Crystal & Space group & System & Method & Remark & ¹¹⁵In isotropic hyperfine constant [MHz] & Anisotropic ¹¹⁵In hyperfine interaction constant b (A∥ = a + 2b) [MHz] \\
\hline
InGaZnO4 & P2/m & N on O's site next to Zn on Ga's site, Ga and Zn ordered in rows, charge +3, spin 1/2, on the O site with 1 Ga and 3 In at a mean 2.15 Å, about C1 symmetry, nucleus: In with 6 O at 2.12 to 2.32 Å, 3.07 Å from the atom with the most spin & r2SCAN on HSE06 geometries & the isotropic part lacks core polarization & 55.9 & 2.35 \\
bixbyite In2O3 & Ia-3, #206 & Al_In defect, charge +1, spin 1/2, on the In site with 6 O at a mean 2.19 Å, about C2 symmetry, nucleus: In with 5 O at 2.11 to 2.19 Å, 2.53 Å from the atom with the most spin, mean of 2 alike & DD-PBE0 on HSE06 geometries & the isotropic part lacks core polarization & -127 & 2.75 \\